DFT results

MACE-MPA-0 (machine-learned potential) predicts that ScSn3N4 (Pm-3m) has a lowest zone-centre optic mode frequency (negative when imaginary) of -173.8 cm-1. MACE-MPA-0 (machine-learned potential) gives Zn2SSe (R-3m) a lowest zone-centre optic mode frequency (negative when imaginary) of -68.82 cm-1. GGA-PBE gives In2GaAlSb4 (P3m1) a lowest zone-centre optic mode frequency (negative when imaginary) of 28.84 cm-1. GGA-PBE predicts that Sr₂SnTiO₆ (Pmm2) has a lowest zone-centre optic mode frequency (negative when imaginary) of -156.6 cm-1. GGA-PBE predicts that cubic strontium hafnate (-1.6% uniaxial deformation along [110]) has a lowest zone-centre optic mode frequency (negative when imaginary) of -29.09 cm-1, an average electronic part of the relative permittivity of 4.362 and an isotropically averaged refractive index n(λ → ∞) of 2.089. PBE+D3(BJ) gives WMoS₂Te₂ (P6̄m2) a lowest zone-centre optic mode frequency (negative when imaginary) of 30.16 cm-1. r2SCAN+D3(BJ) predicts that Al4TeSeS2 (P3m1) (at 6 GPa) has a lowest zone-centre optic mode frequency (negative when imaginary) of 41.88 cm-1. PET-OMAD-S (machine-learned potential) predicts that YSc₃Ga₃N₇ (R3m) has a lowest zone-centre optic mode frequency (negative when imaginary) of -98.04 cm-1. GGA-PBEsol predicts that MgGeNAs (P3m1) (in the MgGeNSb lattice) has a lowest zone-centre optic mode frequency (negative when imaginary) of 126.8 cm-1. rVV10 predicts that 2H-tungsten ditelluride (P6₃/mmc) (+0.75% uniaxial deformation along [11̄00]) has a lowest zone-centre optic mode frequency (negative when imaginary) of 20.78 cm-1. r²SCAN gives tungsten dinitride (WN₂) (P6̄m2) (-1% uniaxial deformation along [11̄00]) a lowest zone-centre optic mode frequency (negative when imaginary) of 565.5 cm-1, an average electronic part of the relative permittivity of 13.21 and an isotropically averaged refractive index n(λ → ∞) of 3.634. r²SCAN gives AgIn (C2/m) (biaxially strained by +1.5% in the (001) plane) a lowest zone-centre optic mode frequency (negative when imaginary) of 56.17 cm-1. GGA-PBE predicts that ordered Cd₀.₅Hg₀.₅S (P4/mmm) has a lowest zone-centre optic mode frequency (negative when imaginary) of 47.90 cm-1. PET-MAD-S 1.6+D3(BJ) (machine-learned potential) gives an ultrathin sheet of arsenic tritelluride (As₂Te₃) (uniaxial Δa/a_0 = +0.75%, with a the shortest lattice vector) a lowest zone-centre optic mode frequency (negative when imaginary) of 24.74 cm-1. GGA-PBE predicts that ordered Mg₀.₅Hg₀.₅Se (R3m) has a lowest zone-centre optic mode frequency (negative when imaginary) of 34.49 cm-1. GGA-PBE predicts that ScYN₂ (P4/mmm) has a lowest zone-centre optic mode frequency (negative when imaginary) of -145.7 cm-1. RPBE predicts that TiSi (Cmmm) (+4.5% biaxial strain in the (010) plane) has a lowest zone-centre optic mode frequency (negative when imaginary) of 184.3 cm-1. PBEsol+D3(BJ) gives B1 cesium bromide (biaxially strained by -1.5% in the (001) plane) a lowest zone-centre optic mode frequency (negative when imaginary) of 84.76 cm-1. PET-OMAD-S (machine-learned potential) gives purple plague (AuAl2) (Fm-3m) (-0.5% uniaxial strain along [111]) a lowest zone-centre optic mode frequency (negative when imaginary) of 221.7 cm-1. PET-OMat-S (machine-learned potential) gives ordered InP₀.₇₅Sb₀.₂₅ (Cm) a lowest zone-centre optic mode frequency (negative when imaginary) of 38.99 cm-1. MACE-MPA-0 (machine-learned potential) gives MgAgAs-type LuAuSn (P = 3 GPa) a lowest zone-centre optic mode frequency (negative when imaginary) of 121.9 cm-1. MEAM (force field) predicts that MnFe₂Co (R3̄m) has a lowest zone-centre optic mode frequency (negative when imaginary) of 80.75 cm-1. SevenNet-0 (machine-learned potential) gives LaLuCO (R3m) (+1.5% uniaxial strain along [0001]) a lowest zone-centre optic mode frequency (negative when imaginary) of 76.43 cm-1. MACE-MPA-0 (machine-learned potential) gives NiAs2 (Fm-3m) (+0.5% uniaxial strain along [110]) a lowest zone-centre optic mode frequency (negative when imaginary) of 129.1 cm-1.